1. YScRh2 (P4/mmm): r²SCAN Rh-site Vzz -2.34 ×10²¹ V/m², asymmetry parameter of the electric field gradient at Rh 0.79